At the DFT-r2SCAN level, the (10-10) surface of MgZn2F6 (P-31m) (17.7 Å film) shows an ionization energy of 8.00 eV.
At the r2SCAN+D3(BJ)-ATM+SOC level, the (100) surface of Rb5H3Cl2 (C2/m) (18.7 Å film) shows an ionization energy of 2.89 eV.
At the HSE12 level, a (100)-oriented surface of HgZn2Te3 (I-4m2) (8.8 Å film) shows an ionization energy of 5.68 eV.
According to r2SCAN+rVV10, the (110) surface of SrSn2Te3 (Pmc21) (8.0 Å film) has an ionization energy of 4.58 eV.
According to DFT-r2SCAN, a (100)-oriented surface of BeHg3S4 (I-42m) (11.2 Å film) has an ionization energy of 6.54 eV.
According to HSE06+D3(BJ), a 2D sheet of Zr3VSe8 (R-3m) (1 layer) has an ionization energy of 5.86 eV.
At the DFT-PBEsol level, a (010)-oriented surface of Cd3Zn2Se2Te3 (Imm2) (8.7 Å film) shows an ionization energy of 5.17 eV.
At the DFT-HSE06 level, a (110)-oriented surface of MgHfPt2Sb2 (I-42d) (4.5 Å film) shows an ionization energy of 4.23 eV.
At the DFT (LDA) level, a (100) film of HgZnS2 (about 10 Å thick (on the ordered crystal's own axes), with Te for the outermost S) shows an ionization energy of 5.55 eV.
At the DFT-r2SCAN level, the (11-20) surface of CsLiTiF6 (P312) (10.6 Å film) shows an ionization energy of 7.01 eV.
At the HSE12 level, a neutral Se vacancy in a sheet of Sn3S4Se2 (36-atom cell) (remark: doubtful) shows an ionization energy of 4.89 eV.
According to DFT-r2SCAN, a (100)-oriented surface of MgSnFeF6 (C2) (10.5 Å film) has an ionization energy of 4.12 eV.
According to DFT-PBEsol, the (100) surface of Cs2VF4 (I4/mmm) (10.6 Å film) (remark: not the ground state) has an ionization energy of 0.63 eV.
At the DFT-HSE06 level, a (010)-oriented surface of SrAgBiSe3 (P21/m) (8.4 Å film) shows an ionization energy of 5.65 eV.
At the DFT-HSE06 level, a (11-20)-oriented surface of HgZn4S3Te2 (R3m) (4.1 Å film) shows an ionization energy of 6.29 eV.
At the HISS level, a (10-10)-oriented surface of CdSn3Se4 (R-3m) (3.6 Å film) shows an ionization energy of 4.96 eV.
According to sX-LDA, a (110)-oriented surface of Rb2PtH6 (Fm-3m) (11.9 Å film) has an ionization energy of 5.95 eV.
According to HISS+SOC, a (010)-oriented surface of Sr2PdO4 (Pbam) (9.8 Å film) has an ionization energy of 5.47 eV.
According to DFT-r2SCAN, a (11-20)-oriented surface of SrAuP (P-6m2) (8.5 Å film) has an ionization energy of 3.44 eV.
At the DFT (LDA) level, a (110)-oriented surface of CaPtAs (Pmc21) (11.7 Å film) shows an ionization energy of 3.98 eV.
According to HSEsol, a (010)-cut slab of ordered InP0.8Sb0.2 (about 11 Å thick ({110} on the underlying cubic axes)) has an ionization energy of 5.01 eV.
At the DFT-PBEsol level, a (010)-oriented surface of KTlO (C2/m) (7.2 Å film) shows an ionization energy of 3.69 eV.
According to DFT-r2SCAN, a (010)-oriented surface of ordered PbS0.8Te0.2 (Immm) (12.1 Å film) has an ionization energy of 4.54 eV.
At the HISS level, a (100)-oriented surface of anti-Ruddlesden-Popper Na4OI2 (9.3 Å film) shows an ionization energy of 5.76 eV.
At the DFT-HSE06 level, a P substitutional on Si (PSi) in a sheet of SiC (4.17% P) shows an ionization energy of 3.35 eV.
According to DFT-r2SCAN, a (010)-oriented surface of YS2 (C2/m) (4.3 Å film) has an ionization energy of 5.60 eV.
At the DFT-HSE06 level, the (010) surface of HgSbTeI (Cm) (8.5 Å film) shows an ionization energy of 5.48 eV.
According to r2SCAN+D3(BJ), a sheet of HfSeTe (P-3m1) (2 layers) has an ionization energy of 4.95 eV.
At the HISS level, a (100)-oriented surface of NaLiZnO2 (C2/m) (5.3 Å film) shows an ionization energy of 5.40 eV.
At the DFT-HSE06 level, the (11-20) surface of Ac2S2Te (P-3m1) (4.8 Å film) shows an ionization energy of 5.17 eV.
According to DFT-HSE06, the (010) surface of CuMnBiSe3 (P21/m) (7.9 Å film) (remark: not the ground state) has an ionization energy of 5.69 eV.
According to WC, the (010) surface of Ga2AlAsSe3 (Cm) (7.7 Å film) (remark: doubtful: the cells may differ in a second way, such as a distortion that only some of them made, so their differences needn't come from the stated change) has an ionization energy of 5.95 eV.